Simulation summary

formula; case; method; remark; result
CoSi2 thermal ALD (Co(Me-amd)2/purge/SiH2Cl2/purge) on the Si-terminated (111) surface of CoSi2; doses: 10 Pa for 2 s then 100 Pa for 10 s, with 5 s purges, Me-amd: N,N'-dimethylacetamidinate; a mean-field microkinetic model on r2SCAN+rVV10//rev-vdW-DF2 (worse than guessing on published processes); "this model missed its lab check; growth from the precursor alone may be false; the precursor already loosens a ligand as it lands; the model has no sink for the precursor's carbon, so any that stays limits growth; the precursor may be bound too weakly, as this method favours another spin; saturation is unsure, as dense layers rebuild the surface; no growth of CoSi2, with solid C favoured; that may be false, as this functional puts deposition too far uphill"; "net Co growth per cycle (100 °C) 0.00 atoms/nm²; net Si growth per cycle (100 °C) 0.00 atoms/nm²"
thermal atomic layer deposition of CoSi on the Co/Si-terminated (100) surface of CoSi by sequential exposure to Co(acac)3 and Si2H6; doses: 10 Pa for 2 s then 100 Pa for 10 s, with 5 s purges, acac: acetylacetonate; a mean-field microkinetic model on rev-vdW-DF2 (worse than guessing on published processes); "this model missed its lab check; the model has no sink for the precursor's carbon, so any that stays limits growth; no growth of CoSi, with solid SiO2 favoured; that may be false, as this functional puts deposition too far uphill"; "net Co growth per cycle (200 °C) 0.00 atoms/nm²; net Si growth per cycle (200 °C) 0.00 atoms/nm²"